| crystal | system | functional | remark | initial-state O 1s binding-energy shift (relative to its element's mean in the defect-free film) [eV] | initial-state O 1s binding-energy shift (relative to the same atom without the defect) [eV] |
|---|---|---|---|---|---|
| a-InGaZnO₄ (cooling rate 270 K/ps) | O atom (bonded to 2 Ga and 1 Zn; 3.00 Å from the defect) at an O vacancy (charge +2; the missing O was bonded to 1 In, 1 Ga and 1 Zn; nearest metals Zn at 2.1 Å, In at 2.5 Å, Ga at 3.0 Å, Ga at 3.1 Å and Ga at 3.5 Å) | r2SCAN meta-GGA | not checked against measurements; a learned potential made the glass; without the cell's charged background, about 0.2 eV higher per unit of positive charge; with the core hole its sign may differ | 0.48 | 0.74 |